Calculated properties

We ran DFT-PBEsol on the (110) face of cubic CoCuAl (space group F-43m) (thickness t = 7.8 Å) and found that its D(E) averaged from about 0.2 eV below to about 0.2 eV above EF is 0.865 states/eV per atom, its spin polarization P close to the Fermi level is -36.97 % and its maximum local spin moment is 1.305 Bohr magnetons.
When the (110) surface of Fe3Al (space group Fm-3m) (8.1 Å film) is calculated with DFT (LDA), the D(E) averaged from about 0.2 eV below to about 0.2 eV above EF is 1.022 states/eV per atom, the spin polarization P close to the Fermi level is -45.13 % and the maximum local spin moment is 2.354 Bohr magnetons.
When the (100) face of monoclinic GaAl5As6 (space group C2/m) (thickness t = 20.0 Å) is calculated with DFT-r2SCAN (remark: doubtful), the D(E) averaged from about 0.2 eV below to about 0.2 eV above EF is 0.215 states/eV per atom.
When the (0001) face of dhcp Au (thickness t = 11.9 Å) is calculated with DFT-PBEsol, the D(E) averaged from about 0.2 eV below to about 0.2 eV above EF is 0.323 states/eV per atom.
When the (110) face of Mo (thickness t = 6.6 Å) is calculated with DFT-PBEsol, the D(E) averaged from about 0.2 eV below to about 0.2 eV above EF is 0.988 states/eV per atom.
We ran DFT-PBE on the (010) face of orthorhombic WMoGe2Si2 (space group Amm2) (thickness t = 4.6 Å) and found that its D(E) averaged from about 0.2 eV below to about 0.2 eV above EF is 0.698 states/eV per atom.
We ran r2SCAN+D3(BJ) on Bi2Te3-type In2Te3 (space group R-3m) and found that its D(E) averaged from about 0.2 eV below to about 0.2 eV above EF is 0.222 states/eV per atom.
We ran DFT (LDA) on the (100) surface of Li3Mo2AlO6 (space group C2/m) (4.5 Å film) and found that its D(E) averaged from about 0.2 eV below to about 0.2 eV above EF is 0.713 states/eV per atom.
We ran DFT (LDA) on a (110) film of Rh (thickness of about 8 Å, with substitution of the outermost Rh by Cu) and found that its D(E) averaged from about 0.2 eV below to about 0.2 eV above EF is 1.411 states/eV per atom.
We ran DFT-r2SCAN on the (100) face of tetragonal CsO2 (thickness t = 4.5 Å) and found that its D(E) averaged from about 0.2 eV below to about 0.2 eV above EF is 2.110 states/eV per atom.
We ran DFT-r2SCAN on the (100) surface of NbTi (space group Cmmm) (9.7 Å film) and found that its D(E) averaged from about 0.2 eV below to about 0.2 eV above EF is 1.307 states/eV per atom.
When the (100) face of orthorhombic Ag3Sn (space group Pmmn) (thickness t = 7.1 Å) is calculated with DFT (LDA), the D(E) averaged from about 0.2 eV below to about 0.2 eV above EF is 0.289 states/eV per atom.